First-principles data

According to r²SCAN, BaPt2Zn3 (Cmcm) has a shear modulus of 32.3 GPa, an elastic modulus (E) of 86.7 GPa, a Poisson's ratio of 0.34, a ρ of 10.1 g/cm^3, an inverse volume compressibility of 88.0 GPa and a universal elastic anisotropy index of 1.2.